DFT results

Si(100)-(2×1), with one H on each dimer atom, then modified (H replaced by Br: 6.8 per nm²), recoil ejection of SiBr from the surface, kick along the outward normal to the group SiBr as a whole, which has 3 Si-Si bonds to the surface and whose Si lies 2.10 Å below the highest atom, 1.18 nm² cell at 0 K, one trajectory after a recoil of 16.44 eV by r²SCAN molecular dynamics → m(SiBr) within the atomic spheres at t = 82.05 fs 0.22 μ_B, m(SiBr) within the atomic spheres at t = 96.02 fs 0.28 μ_B, m(SiBr) within the atomic spheres at t = 110.94 fs 0.17 μ_B, m(SiBr) within the atomic spheres at t = 123.7 fs 0.18 μ_B, m(SiBr) within the atomic spheres at t = 139.19 fs 0.22 μ_B